formula & symmetry & theory & remark & result \\
\hline
BiGa$_{2}$I & P$\bar{6}$m2, #187 & PET-OMAD-S (machine-learned potential) & doubtful: it includes the strain energy of another functional's geometry & E$_{form}$ 0.00 eV per atom \\
Mo$_{2}$TiB$_{6}$ & R$\bar{3}$m, #166 & GGA-PBEsol & - & bulk modulus K 296 GPa \\